First-principles data

r2SCAN+rVV10 gives an N atom (in C6H18N3Ti; bonded to 2 C and Ti, and to Al of the surface; one of 2 alike) of the adsorbed product of the step Ti(NMe2)4 → Ti(NMe2)3* + NMe2* on bare, unpassivated (10-10) AlN (adsorbed at an areal density of 1.08/nm²) (remark: the product may have lower forms) a distance from N to its nearest bonded C neighbour of 1.46 angstrom, a longest N–C bond length of 1.47 angstrom, a d_N-Ti of 2.28 angstrom, a N(adsorbate)-Al(surface) bond distance of 1.91 angstrom and a height z (z = 0 at the top heavy atom of the adsorbate-free surface) of 1.9 angstrom.
r2SCAN+rVV10 gives an N atom (bonded to 2 C and Hf; one of 2 alike) of intact adsorbed Hf(NMe2)4 on bare monoclinic HfO2(001) (coverage 0.95 per nm²) (remark: the surface is metastable, as it has a lower form; partly dissociated, with a bond stretched by over 18%; includes a rearrangement of the slab) a distance from N to its nearest bonded C neighbour of 1.45 angstrom, a longest N–C bond length of 1.46 angstrom, a d_N-Hf of 2.07 angstrom and a height z (z = 0 at the top heavy atom of the adsorbate-free surface) of 2.8 angstrom.
r2SCAN+rVV10 predicts that an N atom (in C6H18N3Ti; bonded to 2 C and Ti; accepting an H bond from O; one of 3 alike) of the adsorbed product of the step O-H* + Ti(NMe2)4 → O-Ti(NMe2)3* + HNMe2 on OH/H-terminated Ge(100)-(2×1) (one of each per dimer, all OH on the same side of the dimer row) (adsorbed at an areal density of 0.78/nm²) (remark: the product may have lower forms) has a distance from N to its nearest bonded C neighbour of 1.45 angstrom, a longest N–C bond length of 1.46 angstrom, a d_N-Ti of 1.96 angstrom, a length of the hydrogen bond accepted from oxygen, measured between H and the acceptor of 1.85 angstrom and a height z (z = 0 at the top heavy atom of the adsorbate-free surface) of 2.1 angstrom.
r2SCAN+rVV10 predicts that an N atom (bonded to 2 C, and to Ti of the surface; one of 2 alike) of intact adsorbed Sn(NMe2)4 on pristine (001) facet of C54-type TiSi2 (adsorbed at an areal density of 0.64/nm²) (remark: the thin slab distorts; the surface is metastable, as it has a lower form; partly dissociated, with a bond stretched by over 18%; at best metastable, as a reacted form is lower) has a distance from N to its nearest bonded C neighbour of 1.46 angstrom, a longest N–C bond length of 1.47 angstrom, a N(adsorbate)-Ti(surface) bond distance of 2.06 angstrom and a height z (z = 0 at the top heavy atom of the adsorbate-free surface) of 2.2 angstrom.
r2SCAN+rVV10 gives an N atom (in C4H12N2Ti; bonded to 2 C and Ti) of the adsorbed product of the step Ti(NMe2)3* → Ti(NMe2)2* + NMe2* (earlier: Ti(NMe2)4 dissociates at its bond to NMe2) on bare Mo(110) (coverage 0.89 per nm²) (remark: the product may have lower forms) a distance from N to its nearest bonded C neighbour of 1.44 angstrom, a longest N–C bond length of 1.45 angstrom, a d_N-Ti of 1.92 angstrom and a height z (z = 0 at the top heavy atom of the adsorbate-free surface) of 3.6 angstrom.
r2SCAN+rVV10 gives an N atom (in C6H18N3Sn; bonded to 2 C and Sn, and to In of the surface; one of 2 alike) of the adsorbed product of the step O-H* + Sn(NMe2)4 → O-Sn(NMe2)3* + HNMe2 on hydroxylated bixbyite In2O3(111), with 3.4 bridging OH per nm² (coverage 0.56 per nm²) (remark: the product may have lower forms) a distance from N to its nearest bonded C neighbour of 1.47 angstrom, a longest N–C bond length of 1.48 angstrom, a d_N-Sn of 2.10 angstrom, a N(adsorbate)-In(surface) bond distance of 2.40 angstrom and a height z (z = 0 at the top heavy atom of the adsorbate-free surface) of 1.3 angstrom.
r2SCAN+rVV10 predicts that an N atom (in C10H24N3O3W; bonded to 2 C and W) of the adsorbed product of the step O-W(NtBu)2(NMe2)* + O3 → O-W(NtBu)2(NMeCH2-OOOH)* (earlier: W(NtBu)2(NMe2)2 binds at O-H and loses NMe2 as HNMe2) on OH-terminated α-cristobalite SiO2(101) bearing 4.9 single Si–OH groups per square nanometer (adsorbed at an areal density of 0.61/nm²) (remark: the product may have lower forms) has a distance from N to its nearest bonded C neighbour of 1.43 angstrom, a longest N–C bond length of 1.47 angstrom, a d_N-W of 1.96 angstrom and a height z (z = 0 at the top heavy atom of the adsorbate-free surface) of 2.0 angstrom.